First-principles data

Formula & Space group & Case & Theory & Remark & Result \\
\hline
SnCoRu$_{2}$ & F$\bar{4}$3m & - & PET-OMat-S (machine-learned potential) & - & stiffness matrix element C11 170.1 GPa; stiffness matrix element C12 184.2 GPa; stiffness matrix element C44 90.85 GPa \\
Lu5Cu4Al & P4/mmm & - & DFT (PBEsol) & - & K$_{0}$ 84 GPa \\
C$_{32}$H$_{30}$O$_{8}$S$_{2}$ & P$\bar{1}$ & under 0.5 GPa pressure & r²SCAN+D3(BJ) & without LO-TO splitting & top zone-centre optical mode 3219 cm^-1 \\
YLa$_{3}$Zn$_{2}$O$_{8}$ & Amm2 & - & DFT (PBEsol) & - & crystal density 6.843 g/cm³; average nearest-neighbor distance 2.095 Å; lattice parameter a 5.478 Å; b 5.474 Å; c lattice constant 12.37 Å; avg. NN distance at the Zn site (6 neighbors) 2.047 Å \\
CaMgO4 & R-3 & P-1 order with 50% unlike pairs & r2SCAN meta-GGA & - & cell volume per atom 11 A^3/atom \\
CoPtZrHf & F$\bar{4}$3m & - & r²SCAN+rVV10 & - & total magnetic moment per atom 0.3 μB per atom \\
Co$_{5}$Zr & F$\bar{4}$3m & -3.6% [111] uniaxial strain & DFT (PBEsol) & - & lattice parameter a 6.593 Å; crystal density 8.958 g/cm³; average nearest-neighbor distance 2.413 Å; smallest first-neighbour distance of zirconium 2.698 Å; longest Zr–neighbour distance in the first coordination sphere 2.877 Å; mean transverse strain ε$_{trans}$ 1.178 % \\
FeLuSi & P4/nmm & - & DFT (PBEsol) & - & lowest zone-center optical phonon frequency (negative if imaginary) 100.3 cm^-1 \\